Calculated properties

## Ge(001)-(2×1) with all other surface sites capped by H, reaction SbCl3(g) → SbCl2* + Cl* (dissociative adsorption) at the two atoms of one dimer (bare Ge and bare Ge), surface supercell of 2.56 nm²
r2SCAN+rVV10 results
length of the new Sb-Ge bond in the product: 2.66 Å
length of the new Cl-Ge bond in the product: 2.20 Å